Calculated properties

Task: estimate the PBE+D3(BJ) result for AgAuS (space group Fddd, orthorhombic).
Answer: volume 20.6 Å^3/atom

Q: What does r2SCAN+rVV10 give for VNb2CN2 (space group P3m1, trigonal)?
A: The calculated electronic band gap is 0.00 eV.